First-principles data

α-Al2O3 (space group R-3c), Zr on Al's site next to Zr on Al's site, charge -2, atom: Zr with 6 O at 2.11 to 2.27 Å and 1 Zr at 2.49 Å, part of the defect
functional: PBEsol ΔSCF on r2SCAN geometries
remark: such values missed their lab check, which had only other elements
Zr 3d core-level binding energy shift relative to substitutional Zr on the Al site in charge state +1: -6.36 eV

orthorhombic Hf0.5Zr0.5O2(100) on amorphous SiO2, Zr atom (bonded to 6 O at 1.98 to 2.25 Å; 2.5 Å from the defect's centre; 6.5 Å into the orthorhombic Hf0.5Zr0.5O2 from the other interface) at an O vacancy (charge +2; 4.5 Å into the orthorhombic Hf0.5Zr0.5O2 from the interface) in a stack
functional: HSE06 ΔSCF
remark: atoms' shifts narrowly missed their lab check; one small model of the interface; the alloy is an ordered stand-in; includes a wider rearrangement of the stack
Zr 3d core-level binding energy shift, referenced to the mean line inside orthorhombic Hf0.5Zr0.5O2 without the defect: 0.26 eV